Task: estimate the PBEsol result for Li1 O6 Sc1 Sn2 in R3, no. 146 (-2.4% [0001] uniaxial strain).
Answer: calculated E_gap 2.77 eV

Q: What does HSE06 give for Cu2 Nb3 in I4/mmm, no. 139 (P = 4 GPa)?
A: The calculated E_gap is 0.00 eV.

Q: What does r²SCAN+rVV10 give for 4H-copper in P63/mmc, no. 194?
A: The calculated E_gap is 0.00 eV.
In the lab, Cu (Fm-3m) shows a band gap of 0 eV (a metal, no gap).

Task: estimate the HSE06 result for AlGa4Sb2As3 in Cm.
Answer: calculated E_gap 1.08 eV